Relaxed structures from a DFT study of these cases:
- an N vacancy with added H near the interface of Si3N4 on the polar faces of Al0.25Ga0.75N
- an N vacancy near the interface of Si3N4 on the polar faces of Al0.25Ga0.75N

They can include metastable forms and reference structures, such as a clean host or a free molecule. Learned potentials proposed many of the starting structures, and made any amorphous part.

A periodic cell (Al20Ga55H22N145Si50), relaxed in r2SCAN:
292
Lattice="11.4786 0 0 -0.4415 11.4701 0 -0.3003 -0.2072 23.7841" pbc="T T T"
H 7.328 10.329 0.018
N 10.193 1.178 0.432
N 0.081 6.601 0.533
N 0.783 3.432 0.688
N 9.205 4.419 0.68
N 7.031 1.989 0.79
N 6.164 5.064 0.787
N 2.162 8.89 0.824
N 10.603 9.681 0.802
N 4.336 11.072 0.803
N 1.698 0.428 0.863
N 3.977 2.726 0.919
N 3.144 5.794 0.917
N 8.349 7.391 0.92
N 5.273 8.043 0.915
N 7.492 10.424 1.008
Ga 8.786 2.496 1.23
Al 0.426 1.649 1.293
Ga 11.018 4.822 1.344
Ga 10.19 7.851 1.322
Al 9.274 10.959 1.302
Ga 6.569 0.286 1.429
Ga 3.409 0.904 1.436
Ga 2.604 4.072 1.371
Al 4.801 6.268 1.449
Ga 1.831 7.037 1.35
Al 0.886 10.198 1.374
Ga 5.798 3.231 1.466
Ga 7.901 5.599 1.471
Ga 7.015 8.635 1.542
Ga 3.932 9.323 1.503
N 0.387 1.738 3.224
N 8.825 2.511 3.246
N 9.256 10.93 3.221
N 2.597 4.047 3.349
N 11.009 4.823 3.266
N 1.768 7.108 3.349
N 10.141 7.838 3.282
N 0.895 10.084 3.291
N 6.556 0.209 3.374
N 3.515 0.953 3.381
N 5.716 3.331 3.399
N 7.867 5.553 3.385
N 4.853 6.324 3.37
N 3.924 9.317 3.424
N 6.976 8.611 3.451
Ga 1.711 0.445 3.912
Ga 10.132 1.235 3.925
Ga 7.04 2.009 3.948
Ga 0.84 3.5 3.936
Ga 9.245 4.281 3.938
Al 3.065 5.816 3.9
Ga 10.583 9.648 3.913
Ga 3.93 2.76 3.966
Al 6.126 5.069 3.991
Ga 0.001 6.591 3.964
Ga 8.369 7.351 3.979
Al 5.242 8.075 4.014
Al 2.161 8.853 3.981
Ga 7.483 10.432 3.966
Ga 4.37 11.143 4.031
N 3.017 5.835 5.832
N 1.712 0.457 5.882
N 10.12 1.222 5.881
N 7.012 1.953 5.911
N 3.915 2.751 5.914
N 0.796 3.535 5.897
N 9.278 4.296 5.891
N 6.13 5.048 5.87
N -0.01 6.548 5.92
N 8.359 7.361 5.913
N 5.21 8.127 5.892
N 2.18 8.848 5.884
N 10.559 9.648 5.867
N 7.442 10.453 5.918
N 4.388 11.127 5.982
Al 6.566 0.209 6.533
Ga 8.787 2.495 6.51
Ga 5.688 3.258 6.529
Ga 2.587 4.046 6.513
Al 11.006 4.794 6.51
Ga 7.9 5.556 6.495
Ga 4.788 6.317 6.516
Al 1.739 7.088 6.477
Ga 10.139 7.869 6.522
Ga 6.995 8.641 6.504
Al 3.908 9.363 6.517
Ga 0.85 10.142 6.542
Ga 9.232 10.912 6.535
Ga 3.472 0.965 6.554
Ga 0.404 1.734 6.551
N 6.546 0.211 8.435
N 11.004 4.785 8.408
N 7.839 5.55 8.431
N 1.735 7.091 8.37
N 6.953 8.622 8.447
N 3.929 9.326 8.408
N 3.432 1 8.518
N 0.427 1.697 8.522
N 8.769 2.498 8.453
N 5.64 3.28 8.488
N 2.62 4.002 8.476
N 4.834 6.312 8.474
N 10.118 7.907 8.465
N 0.856 10.189 8.515
N 9.222 10.91 8.489
Ga 9.211 4.308 9.025
Al 6.115 5.029 9.047
Ga -0.029 6.598 9.021
Ga 8.325 7.357 9.01
Al 5.227 8.087 9.027
Ga 10.097 1.231 9.108
Ga 6.989 1.994 9.091
Al 3.907 2.754 9.1
Ga 0.851 3.513 9.129
Ga 3.027 5.81 9.088
Ga 2.16 8.853 9.107
Ga 7.436 10.405 9.084
Ga 4.316 11.131 9.062
Al 1.727 0.451 9.163
Ga 10.569 9.689 9.185
N 9.194 4.309 10.948
N 6.127 4.998 10.942
N -0.02 6.639 10.944
N 8.34 7.381 10.919
N 5.205 8.082 10.914
N 3.902 2.763 11.001
N 2.961 5.837 11.037
N 7.426 10.409 11.047
N 4.26 11.046 11.003
N 1.688 0.452 11.088
N 10.068 1.292 11.054
N 7.036 1.977 11.065
N 0.817 3.491 11.13
N 2.175 8.803 11.075
N 10.556 9.753 11.205
Ga 10.965 4.864 11.525
Ga 6.459 0.164 11.597
Al 8.783 2.576 11.578
Ga 5.668 3.228 11.635
Ga 7.859 5.618 11.576
Ga 4.78 6.266 11.557
Ga 10.094 7.899 11.599
Ga 6.976 8.592 11.561
Al 3.922 9.264 11.604
Ga 3.474 0.966 11.708
Al 0.352 1.702 11.651
Al 1.665 7.069 11.674
Ga 2.601 4.053 11.785
Ga 9.125 11.022 11.756
Ga 0.939 10.117 11.866
H 0.232 1.496 13.229
H 3.712 1.127 13.289
N 6.067 0.004 13.428
N 8.92 2.945 13.384
N 10.777 5.203 13.449
N 6.954 8.279 13.448
N 8.057 5.771 13.492
N 4.988 6.102 13.458
N 1.375 7.158 13.543
N 9.97 7.82 13.492
N 4.036 8.691 13.553
N 5.553 3.14 13.736
N 2.936 4.264 13.664
N 8.992 -0.002 13.806
N 1.556 9.842 13.815
H -0.033 4.538 13.872
Si 9.13 4.567 13.931
H 4.244 9.626 13.946
H 6.524 3.386 13.96
Si 8.372 7.417 14.002
Si 5.462 7.615 14.042
Si -0.233 6.845 14.11
Si 4.534 4.652 14.223
H 0.423 2.646 14.286
Si 2.359 8.351 14.318
H 9.293 10.974 14.356
Si 5.569 1.338 14.455
Si 6.928 11.183 14.495
Si 8.807 1.722 14.565
N 0.527 3.387 14.992
Si 2.147 3.892 15.123
Si 0.875 10.609 15.111
N 7.229 1.385 15.152
N 1.497 0.81 15.408
N 10.644 10.646 15.52
N 9.183 4.324 15.599
N 3.329 2.73 15.734
N 8.431 7.858 15.71
N 4.618 0.46 15.783
N 10.067 1.838 15.761
N 5.648 7.655 15.753
N 6.555 10.178 15.8
N -0.405 6.799 15.861
Si 10.596 3.458 16.019
N 4.675 4.828 15.96
N 2.77 8.056 16.008
Si -0.139 0.804 16.131
Si 2.987 1.173 16.189
H 9.028 5.12 16.203
N 1.924 5.256 16.238
Si 6.997 8.582 16.295
Si 9.78 7.589 16.736
Si 4.328 7.93 16.748
N 1.253 10.024 16.753
Si 5.224 10.861 16.787
Si 4.494 3.343 16.859
H 6.371 2.058 16.955
Si 0.481 5.763 16.998
Si 3.404 5.387 17.066
Si -0.398 10.196 17.142
N 4.207 9.572 17.401
N 11.062 4.213 17.457
Si 2.472 9.176 17.477
N 5.639 2.361 17.604
H 6.789 6.059 17.676
N 10.269 8.915 17.781
N -0.188 0.31 17.854
N 2.563 1.329 17.856
N 9.381 6.441 17.929
N 4.007 6.704 17.953
N 7.023 8.751 18.008
N 6.775 0.114 18.051
N 3.439 3.996 18.075
H 1.904 0.642 18.197
H 8.683 2.179 18.436
N 0.594 6.761 18.438
Si 7.905 6.011 18.632
Si 7.299 10.345 18.727
N 9.587 2.214 18.901
Si 2.65 2.718 18.857
Si 10.029 3.893 18.878
Si 5.85 1.278 19.038
Si 10.258 0.673 19.225
N 8.336 4.446 19.169
Si 10.551 6.515 19.211
N 2.061 8.895 19.226
N 8.904 10.649 19.312
Si 10.066 9.296 19.479
Si 6.449 8.116 19.578
Si 4.239 6.275 19.673
N 4.88 -0.046 19.848
Si 1.582 7.292 19.805
N 1.289 3.024 19.908
N 10.905 4.977 19.909
N 3.807 2.333 20.043
N 5.41 4.925 19.993
N 2.532 5.867 20.137
N 7.48 6.874 20.093
N 4.842 7.914 20.136
N 6.409 2.492 20.226
N 9.89 7.77 20.165
N 6.569 9.749 20.169
Si 7.116 4.063 20.28
N -0.086 9.918 20.439
Si 1.1 4.667 20.463
Si 1.647 10.129 20.501
N 2.034 0.418 20.626
Si 4.924 3.4 20.618
Si 4.714 9.732 20.664
Si 3.711 0.786 20.751
N 10.796 0.893 20.929
H -0.483 10.724 20.942
Si 0.875 1.677 21.03
Si 8.686 7.371 21.316
N 0.694 7.345 21.427
H 0.119 8.188 21.401
N 3.084 9.909 21.567
Si 7.198 10.059 21.767
N 8.246 0.256 22.018
N 7.365 4.4 22.004
N 0.73 4.737 22.164
N 9.557 6.039 22.222
N 8.183 8.742 22.163
H 7.435 0.793 22.345
Si 9.672 1.237 22.323
N 9.911 3.017 22.322
N 4.719 3.691 22.298
N 5.488 10.074 22.275
N 4.183 0.955 22.394
H 5.523 6.226 22.429
H 2.408 2.753 22.491
Si -0.152 6.194 22.505
Si 0.195 3.199 22.721
Si 8.931 4.429 22.686
Si 5.866 4.842 22.815
Si 4.057 10.811 22.843
Si 3.762 2.481 22.996
H 1.953 8.668 23.587
H 10.244 9.453 23.562
H 7.983 7.334 23.693
H 5.001 7.904 23.679

A periodic cell (Al20Ga55H22N145Si50, charge +2), relaxed in r2SCAN:
292
Lattice="11.4786 0 0 -0.4415 11.4701 0 -0.3003 -0.2072 23.7841" pbc="T T T"
H 7.203 10.389 0.016
N 10.118 1.199 0.431
N 0.079 6.59 0.534
N 6.682 2.074 0.613
N 0.795 3.425 0.693
N 9.186 4.416 0.669
N 1.651 0.43 0.847
N 6.17 5.115 0.82
N 2.125 8.88 0.831
N 10.567 9.697 0.797
N 4.287 11.04 0.797
N 4.046 2.669 0.933
N 3.151 5.797 0.914
N 8.336 7.427 0.914
N 5.256 8.065 0.918
N 7.429 10.491 0.995
Ga 8.694 2.529 1.153
Al 0.395 1.657 1.309
Ga 2.661 4.04 1.292
Ga 10.184 7.863 1.323
Al 9.232 10.963 1.304
Ga 3.355 0.907 1.439
Ga 11.024 4.816 1.35
Ga 1.821 7.02 1.369
Al 0.852 10.198 1.376
Ga 6.458 0.283 1.458
Ga 7.911 5.644 1.482
Al 4.787 6.309 1.467
Ga 6.992 8.667 1.544
Ga 3.884 9.304 1.527
Ga 5.714 3.414 1.706
N 0.343 1.743 3.221
N 8.724 2.505 3.151
N 9.216 10.934 3.212
N 2.589 4.039 3.306
N 10.979 4.818 3.26
N 10.122 7.844 3.276
N 0.865 10.087 3.288
N 6.512 0.244 3.367
N 3.472 0.951 3.385
N 7.846 5.572 3.389
N 4.836 6.339 3.381
N 1.746 7.103 3.353
N 6.95 8.63 3.447
N 3.894 9.324 3.436
N 5.695 3.363 3.542
Ga 1.668 0.442 3.927
Ga 10.081 1.244 3.898
Ga 0.828 3.507 3.924
Ga 9.21 4.281 3.92
Al 3.045 5.809 3.901
Ga 10.555 9.654 3.917
Ga 7.009 2.007 4.015
Ga 3.865 2.751 4.006
Ga -0.025 6.592 3.968
Ga 8.353 7.373 3.987
Al 5.217 8.091 4.029
Al 2.128 8.853 3.991
Ga 7.45 10.446 3.974
Ga 4.321 11.149 4.05
Al 6.115 5.126 4.059
N 2.996 5.837 5.83
N 1.682 0.463 5.886
N 10.082 1.239 5.853
N 6.988 1.958 5.941
N 3.885 2.755 5.936
N 0.776 3.543 5.882
N 9.25 4.292 5.869
N 6.112 5.072 5.913
N -0.037 6.555 5.916
N 8.338 7.374 5.913
N 5.188 8.14 5.901
N 2.153 8.855 5.888
N 10.531 9.66 5.865
N 7.41 10.467 5.915
N 4.362 11.138 5.988
Ga 0.372 1.744 6.541
Ga 8.767 2.505 6.529
Ga 5.659 3.273 6.548
Ga 2.558 4.055 6.526
Al 10.982 4.799 6.501
Ga 7.892 5.57 6.51
Ga 4.758 6.336 6.536
Al 1.714 7.093 6.478
Ga 10.118 7.88 6.527
Ga 6.974 8.651 6.513
Al 3.881 9.372 6.527
Ga 9.205 10.925 6.532
Al 6.537 0.212 6.557
Ga 3.44 0.968 6.572
Ga 0.823 10.147 6.551
N 6.524 0.218 8.449
N 10.982 4.793 8.399
N 7.83 5.561 8.437
N 1.714 7.1 8.367
N 3.909 9.338 8.414
N 3.41 1.006 8.528
N 0.403 1.704 8.511
N 8.751 2.507 8.461
N 5.62 3.288 8.499
N 2.597 4.01 8.481
N 4.814 6.327 8.487
N 10.102 7.915 8.467
N 6.941 8.633 8.451
N 0.836 10.196 8.518
N 9.202 10.921 8.484
Ga 9.196 4.317 9.034
Al 6.102 5.04 9.044
Ga -0.047 6.604 9.022
Ga 8.312 7.368 9.019
Al 5.213 8.105 9.029
Ga 10.08 1.238 9.112
Ga 6.971 2.001 9.1
Al 3.885 2.761 9.104
Ga 0.824 3.519 9.122
Ga 3.003 5.821 9.082
Ga 2.14 8.859 9.109
Ga 7.42 10.415 9.091
Ga 4.294 11.14 9.076
Al 1.703 0.459 9.165
Ga 10.549 9.697 9.184
N 6.118 5.009 10.938
N -0.03 6.645 10.947
N 8.333 7.388 10.929
N 5.202 8.108 10.914
N 3.885 2.771 11.005
N 9.18 4.317 10.955
N 2.948 5.849 11.026
N 4.246 11.059 11.017
N 1.67 0.46 11.091
N 10.055 1.299 11.056
N 7.023 1.984 11.075
N 0.794 3.498 11.12
N 2.164 8.809 11.08
N 7.415 10.422 11.052
N 10.544 9.757 11.207
Ga 10.949 4.872 11.524
Ga 4.77 6.292 11.512
Ga 6.445 0.172 11.603
Al 8.773 2.583 11.582
Ga 5.655 3.238 11.613
Ga 7.848 5.626 11.581
Ga 10.089 7.905 11.606
Ga 6.977 8.607 11.564
Al 3.91 9.277 11.603
Ga 3.455 0.975 11.718
Al 0.337 1.711 11.653
Ga 2.574 4.063 11.749
Al 1.655 7.074 11.675
Ga 9.119 11.028 11.75
Ga 0.927 10.123 11.855
H 0.223 1.52 13.236
H 3.682 1.127 13.297
N 6.065 0.012 13.447
N 8.927 2.948 13.39
N 4.985 6.146 13.408
N 10.768 5.206 13.453
N 8.049 5.775 13.503
N 9.983 7.821 13.505
N 6.974 8.304 13.461
N 2.892 4.309 13.634
N 1.383 7.146 13.558
N 4.041 8.708 13.561
N 5.538 3.167 13.749
N 9.001 -0.004 13.804
N 1.562 9.832 13.821
H -0.048 4.533 13.866
Si 9.124 4.569 13.938
H 4.24 9.649 13.941
H 6.505 3.449 13.957
Si 8.385 7.416 14.007
Si 5.474 7.641 14.024
Si 4.491 4.713 14.133
Si -0.227 6.837 14.119
H 0.389 2.662 14.278
Si 2.367 8.345 14.317
H 9.299 10.964 14.347
Si 5.625 1.366 14.463
Si 6.944 11.182 14.494
Si 8.825 1.72 14.56
N 0.502 3.393 14.998
Si 2.11 3.911 15.088
Si 0.872 10.59 15.112
N 7.255 1.389 15.16
N 1.496 0.791 15.404
N 10.645 10.632 15.539
N 9.173 4.321 15.612
N 3.274 2.718 15.661
N 5.67 7.653 15.743
N 8.457 7.839 15.727
N 4.672 0.547 15.848
N 10.071 1.827 15.77
N 6.58 10.181 15.815
N 4.615 4.898 15.86
N -0.388 6.769 15.882
Si 10.577 3.449 16.038
N 2.79 8.03 16.022
Si -0.137 0.795 16.127
Si 2.984 1.162 16.169
H 9.008 5.116 16.214
N 1.929 5.184 16.319
Si 7.023 8.569 16.285
Si 4.503 3.369 16.587
Si 4.358 7.934 16.738
Si 9.8 7.562 16.762
N 1.271 10.013 16.758
Si 5.251 10.865 16.782
Si 3.433 5.407 17.048
Si 0.477 5.735 17.031
Si -0.378 10.187 17.151
H 6.648 2.496 17.282
N 4.231 9.582 17.391
N 11.06 4.18 17.487
Si 2.493 9.165 17.474
N 5.702 2.721 17.571
H 6.862 6.019 17.715
N 2.562 1.304 17.838
N 10.303 8.9 17.802
N -0.145 0.315 17.866
N 9.42 6.42 17.977
N 4.062 6.689 17.95
N 7.065 8.713 18.008
N 6.852 0.066 18.066
H 1.821 0.665 18.112
N 3.61 3.928 18.068
N 0.636 6.754 18.454
Si 7.957 5.962 18.698
Si 7.396 10.273 18.729
Si 2.663 2.648 18.863
Si 10.053 3.872 18.922
N 9.628 2.195 18.965
Si 5.104 3.362 19.12
H 8.627 2.192 19.151
Si 10.604 6.501 19.245
N 2.14 8.878 19.234
Si 10.329 0.66 19.251
Si 6.12 0.941 19.324
N 8.382 4.43 19.304
N 8.975 10.63 19.349
Si 10.154 9.283 19.501
Si 6.514 8.082 19.581
Si 4.294 6.252 19.656
N 5.525 4.869 19.847
Si 1.64 7.274 19.808
N 1.361 2.998 19.939
N 10.976 4.961 19.928
N 4.964 -0.13 19.972
N 3.957 2.393 19.961
N 6.56 2.428 19.968
N 2.599 5.834 20.116
N 7.535 6.864 20.137
N 9.96 7.769 20.201
N 4.906 7.858 20.15
N 6.631 9.71 20.181
Si 7.089 4.027 20.378
N 0.018 9.927 20.435
Si 1.16 4.65 20.475
Si 1.749 10.122 20.514
N 2.19 0.433 20.666
Si 4.752 9.607 20.735
Si 3.85 0.909 20.775
N 10.89 0.858 20.986
H -0.395 10.703 20.974
Si 0.976 1.647 21.078
Si 8.749 7.363 21.336
N 0.763 7.319 21.437
H 0.212 8.177 21.42
H 4.389 3.528 21.542
N 3.127 9.801 21.617
Si 7.257 10.013 21.782
N 8.271 0.254 21.967
N 7.374 4.338 22.059
N 0.803 4.726 22.178
N 9.598 6.014 22.218
N 8.26 8.73 22.194
Si 9.714 1.228 22.326
N 9.969 3.009 22.315
N 5.542 9.976 22.313
H 7.469 0.757 22.355
N 4.356 0.896 22.404
H 5.509 6.183 22.364
N 4.768 3.618 22.477
Si -0.104 6.179 22.512
Si 0.255 3.203 22.739
Si 8.971 4.422 22.68
Si 5.873 4.835 22.841
Si 4.079 10.706 22.848
Si 4.813 2.181 23.361
H 1.928 8.649 23.596
H 10.2 9.458 23.558
H 7.976 7.379 23.686
H 4.974 7.928 23.683

A periodic cell (Al20Ga55H22N145Si50), relaxed in r2SCAN:
292
Lattice="11.4786 0 0 -0.4415 11.4701 0 -0.3003 -0.2072 23.7841" pbc="T T T"
H 7.44 10.391 0.014
N 10.222 1.202 0.441
N 0.112 6.567 0.502
N 0.944 3.424 0.724
N 9.241 4.4 0.655
N 7.052 1.998 0.771
N 6.173 5.086 0.798
N 2.188 8.886 0.817
N 10.629 9.681 0.795
N 4.343 11.102 0.8
N 1.736 0.434 0.859
N 3.193 5.785 0.897
N 8.376 7.39 0.915
N 5.301 8.065 0.925
N 4.015 2.734 0.976
N 7.529 10.442 1.016
Ga 8.827 2.486 1.173
Al 0.45 1.656 1.27
Ga 11.071 4.771 1.266
Ga 1.859 7.025 1.329
Ga 10.223 7.839 1.301
Al 9.314 10.986 1.304
Ga 6.595 0.298 1.416
Al 0.912 10.201 1.367
Ga 3.433 0.91 1.481
Ga 5.834 3.224 1.466
Ga 2.686 4.091 1.514
Ga 7.955 5.59 1.457
Al 4.827 6.298 1.481
Ga 7.055 8.651 1.533
Ga 3.955 9.344 1.498
N 0.419 1.743 3.219
N 8.848 2.51 3.229
N 11.046 4.809 3.219
N 9.29 10.933 3.226
N 1.801 7.106 3.336
N 10.174 7.835 3.266
N 0.923 10.09 3.284
N 6.58 0.215 3.367
N 3.538 0.961 3.411
N 5.748 3.339 3.403
N 2.643 4.068 3.437
N 7.896 5.555 3.373
N 4.876 6.337 3.387
N 7.006 8.619 3.444
N 3.949 9.328 3.42
Ga 1.728 0.45 3.921
Ga 10.157 1.245 3.915
Ga 7.076 2.014 3.941
Ga 0.858 3.501 3.941
Ga 9.28 4.276 3.912
Al 3.096 5.84 3.948
Ga 0.028 6.577 3.939
Ga 10.61 9.646 3.905
Ga 3.976 2.761 4.001
Al 6.159 5.075 3.992
Ga 8.399 7.353 3.965
Al 5.272 8.092 4.014
Al 2.184 8.857 3.973
Ga 7.513 10.441 3.96
Ga 4.4 11.148 4.038
N 1.732 0.462 5.889
N 10.143 1.228 5.877
N 7.034 1.958 5.91
N 3.942 2.755 5.938
N 0.817 3.539 5.902
N 9.303 4.3 5.876
N 6.152 5.055 5.871
N 3.041 5.851 5.859
N 0.013 6.549 5.905
N 8.381 7.366 5.903
N 5.233 8.136 5.892
N 2.2 8.852 5.88
N 10.582 9.65 5.862
N 7.464 10.46 5.915
N 4.41 11.132 5.987
Al 6.589 0.215 6.532
Ga 8.81 2.502 6.502
Ga 5.717 3.264 6.536
Ga 2.607 4.052 6.518
Al 11.025 4.799 6.506
Ga 7.927 5.56 6.487
Ga 4.817 6.328 6.523
Al 1.753 7.098 6.482
Ga 10.161 7.87 6.511
Ga 7.02 8.648 6.499
Al 3.928 9.368 6.517
Ga 0.869 10.145 6.541
Ga 9.255 10.917 6.528
Ga 3.493 0.967 6.561
Ga 0.421 1.739 6.553
N 6.561 0.217 8.435
N 8.785 2.504 8.448
N 11.018 4.792 8.405
N 7.856 5.555 8.425
N 1.745 7.099 8.373
N 6.968 8.628 8.443
N 3.942 9.331 8.408
N 3.446 1.004 8.523
N 0.442 1.703 8.525
N 5.658 3.287 8.493
N 2.634 4.009 8.481
N 4.851 6.318 8.479
N 10.133 7.912 8.458
N 0.87 10.195 8.515
N 9.237 10.915 8.484
Ga 9.226 4.313 9.022
Al 6.132 5.036 9.046
Ga -0.019 6.603 9.022
Ga 8.34 7.363 9.005
Al 5.242 8.094 9.026
Ga 10.111 1.235 9.105
Ga 7.005 1.999 9.09
Al 3.922 2.76 9.101
Ga 0.863 3.519 9.129
Ga 3.04 5.817 9.086
Ga 2.173 8.859 9.107
Ga 7.452 10.41 9.08
Ga 4.331 11.136 9.061
Al 1.74 0.456 9.164
Ga 10.582 9.693 9.181
N 9.202 4.314 10.945
N 6.137 5.005 10.941
N -0.016 6.644 10.945
N 8.348 7.387 10.915
N 5.212 8.088 10.913
N 3.911 2.77 11.003
N 2.967 5.843 11.036
N 7.434 10.413 11.043
N 4.268 11.051 11.002
N 1.698 0.458 11.09
N 10.076 1.296 11.052
N 7.045 1.981 11.064
N 0.823 3.497 11.129
N 2.181 8.808 11.075
N 10.564 9.758 11.203
Ga 10.971 4.869 11.526
Ga 6.468 0.168 11.595
Al 8.791 2.58 11.574
Ga 5.678 3.235 11.633
Ga 7.868 5.625 11.572
Ga 4.787 6.271 11.553
Ga 10.099 7.905 11.6
Ga 6.983 8.598 11.557
Al 3.928 9.269 11.601
Ga 3.485 0.973 11.706
Al 0.36 1.708 11.65
Al 1.668 7.074 11.674
Ga 2.605 4.059 11.782
Ga 9.132 11.027 11.753
Ga 0.945 10.123 11.863
H 0.236 1.505 13.228
H 3.735 1.14 13.292
N 6.066 0.007 13.425
N 8.92 2.949 13.38
N 10.774 5.206 13.45
N 6.95 8.285 13.444
N 8.056 5.776 13.49
N 4.985 6.106 13.456
N 1.368 7.162 13.542
N 9.967 7.825 13.492
N 4.032 8.696 13.548
N 5.549 3.148 13.734
N 2.926 4.271 13.664
N 8.986 0.002 13.805
N 1.553 9.848 13.81
H -0.039 4.54 13.876
Si 9.126 4.57 13.928
H 4.241 9.63 13.941
H 6.519 3.397 13.966
Si 8.367 7.422 14.001
Si 5.458 7.622 14.035
Si -0.239 6.848 14.112
Si 4.526 4.657 14.22
H 0.409 2.647 14.293
Si 2.353 8.357 14.31
Si 5.561 1.344 14.443
H 9.288 10.98 14.356
Si 6.923 11.19 14.496
Si 8.8 1.727 14.559
N 0.515 3.387 15
N 7.221 1.394 15.15
Si 2.135 3.896 15.121
Si 0.862 10.606 15.106
N 1.486 0.806 15.4
N 10.632 10.64 15.511
N 9.167 4.32 15.596
N 3.319 2.733 15.727
N 5.638 7.667 15.747
N 8.418 7.866 15.708
N 4.615 0.471 15.78
N 10.057 1.836 15.759
N 6.547 10.19 15.806
N -0.423 6.795 15.862
Si 10.581 3.457 16.026
N 4.662 4.831 15.959
N 2.76 8.064 15.998
Si -0.15 0.798 16.128
Si 2.979 1.173 16.172
H 9.011 5.116 16.201
N 1.903 5.256 16.241
Si 6.985 8.591 16.296
Si 9.76 7.584 16.737
Si 4.316 7.945 16.735
N 1.235 10.019 16.748
Si 5.212 10.871 16.788
Si 4.479 3.345 16.858
H 6.356 2.065 16.965
Si 0.452 5.753 17.002
Si 3.388 5.395 17.056
Si -0.418 10.188 17.137
N 4.189 9.584 17.402
N 11.024 4.214 17.469
Si 2.454 9.174 17.474
N 5.634 2.376 17.623
H 6.758 6.048 17.653
N -0.206 0.3 17.844
N 2.566 1.328 17.84
N 10.255 8.905 17.784
N 9.345 6.433 17.925
N 3.992 6.719 17.934
N 6.997 8.756 18.009
N 6.767 0.122 18.062
N 3.42 3.999 18.066
H 1.938 0.623 18.201
H 8.743 2.143 18.216
N 0.56 6.744 18.444
Si 7.865 6.003 18.621
Si 7.283 10.343 18.737
N 9.542 2.193 18.846
Si 2.586 2.729 18.823
Si 9.975 3.874 18.9
Si 5.857 1.285 19.046
Si 10.236 0.676 19.21
N 8.281 4.441 19.184
Si 10.509 6.513 19.211
N 2.03 8.888 19.22
N 8.887 10.643 19.305
Si 10.04 9.291 19.483
Si 4.196 6.319 19.649
Si 6.415 8.121 19.578
N 1.185 3.021 19.817
Si 1.546 7.284 19.805
N 4.865 0.025 19.866
N 10.846 4.978 19.921
N 5.349 4.973 19.993
N 3.665 2.403 20.1
N 2.517 5.869 20.114
N 7.439 6.866 20.076
N 4.801 7.939 20.134
N 9.848 7.765 20.166
N 6.534 9.752 20.172
N 6.306 2.54 20.276
Si 7.072 4.098 20.323
Si 1.029 4.646 20.408
N 1.997 0.413 20.537
Si 4.84 3.45 20.542
N -0.119 9.902 20.457
Si 1.61 10.135 20.477
Si 3.649 0.825 20.743
Si 4.684 9.77 20.668
N 10.777 0.904 20.897
H -0.513 10.724 20.94
Si 0.834 1.669 20.978
Si 8.653 7.33 21.319
N 0.659 7.299 21.412
H 0.069 8.132 21.403
N 3.05 9.965 21.552
Si 7.16 10.029 21.781
N 8.243 0.176 22.032
N 7.237 4.519 22.026
N 9.459 2.925 22.088
N 0.82 4.692 22.127
H 3.712 4.594 22.2
N 9.535 5.988 22.204
N 8.102 8.678 22.172
H 7.434 0.747 22.296
Si 9.601 1.292 22.252
N 4.454 3.878 22.285
N 5.438 10.122 22.27
N 4.062 1.044 22.405
Si -0.161 6.108 22.484
H 5.321 6.291 22.475
Si 8.867 4.358 22.642
Si 1.176 3.135 22.817
Si 4.015 10.877 22.84
Si 5.819 4.955 22.853
Si 3.496 2.519 23.062
H 1.974 8.674 23.579
H 10.282 9.468 23.555
H 8.008 7.347 23.687
H 5.022 7.926 23.689
